Calculated properties

FrLiWO₄ [I4̄], Zn_Li, 1 out of 4
functional: r²SCAN
lattice constant a: 6.010 Å
lattice parameter c: 8.482 Å
⟨d⟩ from the doped site to its 4 NNs: 1.946 Å
change in average atomic volume: 2.229 %

Ti₃Se₄ [P6₃/m], Nb_Ti, 1 out of 12
functional: r²SCAN
lattice constant a: 9.899 Å
lattice parameter c: 3.587 Å
⟨d⟩ from the doped site to its 6 NNs: 2.632 Å
change in average atomic volume: 0.182 %